compound, case, method, remark, transition-state energy relative to the separated reactants [eV], activation barrier from the adsorbed state [eV], "change in transition-state energy due to the inhibitor (inhibited − uninhibited, most favorable site on each) [eV]", reaction energy from the separated reactants to the adsorbed products [eV], ΔE_rxn (separated reactants → separated products) [eV]
amorphous SiO2 with 4.1×10¹⁴ OH/cm², "reaction O-H* + HfCpCl3 → O-Hf(C5H5)Cl2* + HCl (HfCpCl3 = trichloro(cyclopentadienyl)hafnium) at a full inhibitor layer of (dimethylamino)trimethylsilane (bound by SiMe3(NMe2) + H* → SiC3H9* + C2H7N; 2.8 per nm²), less one molecule per cell,, 1.45 nm² cell", optB88-vdW//r2SCAN+rVV10, not checked against measurements; one patch of a glass that a learned potential made; the slab has a lower form, -0.18, 0.79, 0.37, -0.39, -0.14